Calculated properties

Experiment gives CdS (P63mc) an electron mass of 0.21 m_e (wurtzite, 300 K). Within PBEsol+D3(BJ), wurtzite CdS in P63mc is found to have an effective mass of electrons of 0.11 m₀.